1. Mn2S3 (R-3c, #167): PBEsol electronic DOS in a window of about ±0.2 eV centered on the Fermi energy 0.557 states/eV per atom, max. atomic spin moment ms 2.061 Bohr magnetons
2. Y3As2Bi (P-3m1, #164), ordered P-3m1 structure with 17% unlike-atom pairs: MACE-MPA-0 (machine-learned potential) ΔEf -1.32 eV/atom
3. Cu3Cr (Pmmn, #59): PBEsol electronic DOS in a window of about ±0.2 eV centered on the Fermi energy 0.565 states/eV per atom, max. atomic spin moment ms 2.903 Bohr magnetons
4. Pd2AsTe3 (P-3m1, #164): SG4 electronic DOS in a window of about ±0.4 eV centered on the Fermi energy 0.409 states/eV per atom
5. AlPdMg2 (P4/mmm, #123), uniaxial strain ∥ [100]: -3.6%: mBEEF volume per atom 16.6 Å^3/atom
6. NbMoS4 (Pmmn, #59): r2SCAN+D3(BJ) theoretical density 4.700 g/cm3, mean nearest-neighbour distance 2.418 Å, lattice parameter a 3.261 Å, lattice constant b 12.16 Å, lattice parameter c 5.652 Å, average of the 6 shortest interatomic distances from the Nb site 2.452 Å
7. Ga7PAs4Sb2 (R3m): r²SCAN ΔEf -0.36 eV/atom
8. ZnPb2SnS4 (C2/m): PET-OMat-S (machine-learned potential) (remark: doubtful: it relaxed to a cell whose proportions differ from the given one's by over 8%) G_Hill 16.92 GPa, VRH-averaged elastic modulus E 40.91 GPa, ν_VRH 0.209, polycrystalline longitudinal sound velocity 2.796 km s⁻¹, polycrystalline transverse sound velocity 1.696 km s⁻¹, θD from the mean sound velocity 189.2 K
9. L12 TiCo3 (Pm-3m), +1.5% uniaxial strain along [111]: PBEsol+SOC electronic DOS in a window of about ±0.2 eV centered on the Fermi energy 1.310 states/eV per atom, max. atomic spin moment ms 0.991 Bohr magnetons, highest atom-resolved orbital moment mL in absolute value 0.050 Bohr magnetons
10. MoNbB2 (Amm2, #38): SevenNet-0 (machine-learned potential) min. optical phonon freq. at Γ (imag. as negative) 151.8 cm⁻¹
11. Al4IrCaSi2 (P4/mmm, #123), [100]–[001] shear strain: +3.6%: r²SCAN electronic DOS in a window of about ±0.2 eV centered on the Fermi energy 0.186 states/eV per atom, strain energy 4.615 meV atom⁻¹, shear stress τ 2.273 GPa
12. GeSiCSn (I2_12_12_1, #24): PBEsol hole eff. mass (directional harmonic avg.) 0.211 m_e
13. DyCuOSe (P4/nmm), -1.5% biaxial strain in the (100) plane: PBEsol net magnetic moment μ 1.25 μB per atom
14. ZnPtTaLi (F-43m, #216): PBEsol C44 131.8 GPa, ν_VRH 0.303, polycrystalline longitudinal sound velocity 4.627 km s⁻¹, polycrystalline transverse sound velocity 2.461 km s⁻¹, θD from the mean sound velocity 337.8 K
15. CdPdMnTi (Pmmm, #47), +1.5% (010) biaxial strain: PBEsol (remark: doubtful) electronic DOS in a window of about ±0.2 eV centered on the Fermi energy 0.824 states/eV per atom, mean magnitude of the group velocity on the Fermi surface 2.769 10⁵ m/s, spin polarization around the Fermi energy -49.81 %, max. atomic spin moment ms 2.540 Bohr magnetons, strain energy 2.611 meV atom⁻¹, average in-plane stress (tensile positive) 1.926 GPa
16. V3TeSe (Cmcm, #63): r2SCAN+D3(BJ) volume per atom 17.9 Å^3/atom
17. ScAsS4 (I-4, #82): HSE06 (remark: doubtful: it relaxed to a cell whose proportions differ from the given one's by over 8%) volume per atom 27.2 Å^3/atom
18. Al4Pd2CaSrSi2 (C2, #5), -1.2% (100) biaxial strain: HSE06 (remark: doubtful) strain energy 2.824 meV atom⁻¹
19. HgCd3S2Te2 (Pmm2, #25): PET-MAD-S 1.6 (machine-learned potential) min. optical phonon freq. at Γ (imag. as negative) 19.97 cm⁻¹
20. VS2 (P42/mnm): r²SCAN calculated energy band gap 0.00 eV
21. Au2Rh3IrLa4 (Cm, #8), uniaxial strain ∥ [100]: +2.25%: r²SCAN electronic DOS in a window of about ±0.2 eV centered on the Fermi energy 0.645 states/eV per atom, strain energy 2.290 meV atom⁻¹, axial stress under uniaxial loading (tensile positive) 1.378 GPa
22. IrLaSbO6 (P312, #149), -1.5% (0001) biaxial strain: r²SCAN net magnetic moment μ 0.11 μB per atom
23. Ga5InTe3Se3 (Cm, #8), +0.5% (001) biaxial strain: M06-SX calculated energy band gap 1.80 eV
24. C3H12AlN (R3m, #160): HSE06+BSE ground-state direct-exciton binding energy 2.082 eV, spectral position of the lowest-energy bright exciton 4.737 eV, real part of the complex refractive index at 589 nm with excitonic effects 1.706
25. Al4Cu2AgIr (P3m1, #156): MACE-MPA-0 (machine-learned potential) C44 32.23 GPa, ν_VRH 0.372, polycrystalline longitudinal sound velocity 4.827 km s⁻¹, polycrystalline transverse sound velocity 2.176 km s⁻¹, θD from the mean sound velocity 294.3 K
26. FeLiO2 (I4_1/amd, #141): WC net magnetic moment μ 0.71 μB per atom
27. Y4LuP5 (I4/m): r²SCAN electronic DOS in a window of about ±0.2 eV centered on the Fermi energy 0.075 states/eV per atom
28. RuNiCu (Imm2), at 2.5 GPa: r²SCAN first-shell Ni bond distance (max.) 2.616 Å, volumetric change -1.056 %
29. Al2Ru2Ce2C (C2/m, #12), uniaxial strain ∥ [100]: -0.5%: SevenNet-0 (machine-learned potential) strain energy 0.110 meV atom⁻¹, axial stress under uniaxial loading (tensile positive) -0.368 GPa
30. ZnRuBa2O6 (I4/mmm, #139), in the Sr2RuZnO6 lattice: PBEsol calculated energy band gap 0.00 eV
31. CdZn2Mg2Se4Te (Cm, #8), ordered R3m structure with 20% unlike-atom pairs: PBEsol configurational energy relative to the ordered Cm structure containing 47% unlike pairs 4.056 meV atom⁻¹
32. Mo3WTa (Cm, #8), -1.2% (001) biaxial strain: MACE-MPA-0 (machine-learned potential) volume per atom 16.1 Å^3/atom